Calculated properties

* α-cristobalite SiO2(101) with 4.9 single silanols per nm², reaction O-Hf(NEt2)3* → O-HfH(NEt2)2* + EtN=CHMe (β-hydride elimination; following O-H* + Hf(NEt2)4 → O-Hf(NEt2)3* + HNEt2; the grafted Hf is bonded to one O and one OH of the surface), 1.63 nm² cell: r2SCAN+rVV10 d(Hf–H) at the TS (bond formed) 2.04 angstrom, R(C-H) in the transition-state geometry, bond broken 1.68 angstrom, R(Hf-N) in the transition-state geometry, bond broken 1.97 angstrom, lower bound on the imaginary vibrational wavenumber of the transition state 1077 cm^-1